Simulation summary

| compound | space group | system | experiment | theory | remark | result |
|---|---|---|---|---|---|---|
| BaCuF6 | R-3m | - | - | PBEsol | doubtful | density of states within about 0.2 eV of the Fermi energy 0.477 states/eV per atom; largest single-site spin moment (m_max) 0.500 Bohr magnetons |
| TlSe-type GaInTe2 | - | -3% biaxial strain in the (100) plane | - | MACE-MPA-0 (machine-learned potential) | - | volume per atom 30.5 A^3/atom |
| tetragonal InCd2AuSe4 | I-42m | - | - | PBEsol | - | volume per atom 27.7 A^3/atom |
| monoclinic BaSiS3 | C2/m | on the lattice of BaSiSe3 | - | DD-RSH-CAM | - | computed VBM–CBM gap 4.90 eV |
| trigonal Pt7Fe2 | P-31m | - | - | MACE-MPA-0 (machine-learned potential) | - | volume per atom 15.0 A^3/atom |
| monoclinic PbTeS4 | P2/m | - | - | MS0 | - | density of states within about 0.2 eV of the Fermi energy 0.216 states/eV per atom |
| orthorhombic Hf2ScAs | Cmcm | - | - | WC | - | density of states within about 0.2 eV of the Fermi energy 0.919 states/eV per atom |
| triclinic ZrTeSe | P1 | P1 order with 58% unlike pairs | - | PBEsol | - | formation energy per atom -1.09 eV atom⁻¹ |
| cubic K3ScF6 | Fm-3m | - | - | r2SCAN | - | formation energy per atom -3.53 eV atom⁻¹ |
| tetragonal Ca5Se4Te | I4/m | - | - | AM05 | doubtful: it includes the strain energy of another functional's geometry | formation energy per atom -1.91 eV atom⁻¹ |
| monoclinic Ni3Pd3Fe2 | Pm | -1.5% biaxial strain in the (001) plane | - | PBEsol | - | total magnetic moment per atom 1.04 μ_B/atom |
| hexagonal Gd3O | P6322 | - | - | PBEsol+U | - | density of states within about 0.2 eV of the Fermi energy 0.858 states/eV per atom; spin polarization ratio near the Fermi energy -22.57 %; largest single-site spin moment (m_max) 7.089 Bohr magnetons |
| monoclinic Na6AsPS8 | Pm | -1% uniaxial strain along [001] | - | r2SCAN | doubtful | conduction-band effective mass 2.06 m_e |
| monoclinic SiO2 | P21/c | - | SiO2 (amorphous): electronic permittivity = 2.25, refractive index = 1.46 (glass) | PBEsol | - | minimum optical phonon frequency ω_min at the Γ point (imaginary modes negative) 20.84 1/cm; relative permittivity εr (electronic contribution, averaged over directions) 2.469; mean long-wavelength refractive index 1.571 |
| monoclinic GaIn2B2N5 | Cm | - | - | PET-MAD-S 1.6 (machine-learned potential) | - | formation energy per atom -0.29 eV atom⁻¹ |
| cubic CrBaSe3 | Pm-3m | - | - | AM05 | not the ground state | density of states within about 0.2 eV of the Fermi energy 1.073 states/eV per atom; spin polarization ratio near the Fermi energy 71.96 %; largest single-site spin moment (m_max) 2.694 Bohr magnetons |
| tetragonal Mn4YBaP4 | P4/mmm | at 1.5 GPa | - | HSE06 | - | computed VBM–CBM gap 0.00 eV |
| tetragonal Al2GeSe | I-42d | at 4 GPa | - | r2SCAN | - | volume per atom 22.4 A^3/atom |
| tetragonal Cu8Ge | I4/mmm | +1% biaxial strain in the (001) plane | - | PET-MAD-S 1.6 (machine-learned potential) | - | energy relative to the unstrained structure 0.808 meV per atom; average in-plane stress (σxx + σyy)/2 (tensile > 0) 1.054 GPa |
| rhombohedral PrTlS2 | R-3m | - | - | MACE-MPA-0 (machine-learned potential) | - | formation energy per atom -1.45 eV atom⁻¹ |
| Nb5Ge3 | I4/mcm | at 10 GPa | Nb5Ge3 (I4/mcm) at ambient pressure: band gap = 0 eV (a metal, no gap) | r2SCAN | - | computed VBM–CBM gap 0.00 eV |
| Ni3Ge | P63/mmc | - | - | LDA | - | density of states within about 0.2 eV of the Fermi energy 0.655 states/eV per atom |
| orthorhombic Ge2N2O | Cmc21 | +1.12% shear strain between [100] and [010] | - | LDA | - | conduction-band effective mass 0.32 m_e |
| cubic AgNiMg2 | Fm-3m | - | - | AM05 | - | computed VBM–CBM gap 0.00 eV |
| orthorhombic Be2Cd3S5 | Imm2 | - | - | PBEsol | without LO-TO splitting | top zone-centre optical mode 557 1/cm |
| rhombohedral Cu3Ag2Co2 | R3m | - | - | EAM (force field) | - | bulk elastic modulus 129 GPa |
| monoclinic NbCuO3 | P21/c | -1% biaxial strain in the (001) plane | - | HLE16 | - | photon energy at which the absorption coefficient reaches 10 μm⁻¹ 1.537 eV; optical reflectivity at a wavelength of 589 nm 32.23 %; refractive index at 589 nm 3.019; Im(ñ) at 589 nm 1.291; refractive index at 193 nm 1.342; Im(ñ) at 193 nm 1.258 |
| orthorhombic Zn2NiIr2OsTa2 | C222 | at 15 GPa | - | r2SCAN | - | volume per atom 13.8 A^3/atom |
| tetragonal SnAgMn2Se4 | I-42m | - | - | PBEsol | - | formation energy per atom -0.24 eV atom⁻¹ |
| monoclinic CdAgTlS2 | P2/c | - | - | r2SCAN | - | harmonic average of the effective mass of holes over crystal directions 0.944 m_e; polycrystalline shear modulus in the Voigt-Reuss-Hill approximation 7.81 GPa; Hill-averaged Young's modulus 21.31 GPa; polycrystalline Poisson's ratio ν (Hill average) 0.364; polycrystalline longitudinal elastic wave velocity vl 2.429 km/s |
| tetragonal Ga5H9 | I4mm | - | - | HSEsol | - | computed direct gap Eg,dir 3.434 eV; median energy of optical excitations 6.333 eV |
| orthorhombic Pd2Co5W | Fmmm | - | - | PBEsol | doubtful | total magnetic moment per atom 0.69 μ_B/atom |